[r2SCAN+rVV10, without spin-orbit coupling, averaged at 300 K, over all directions] Hf3Li4S8 (R-3m): average hole effective mass = 1.05 m₀
[r2SCAN+rVV10, without spin-orbit coupling, averaged at 300 K, over all directions] PbCN2 (lead cyanamide) (Pnma): average hole effective mass = 0.89 m₀
[r2SCAN+rVV10, averaged at 300 K] wolframite-type scandium tantalate: average hole effective mass = 3.46 m₀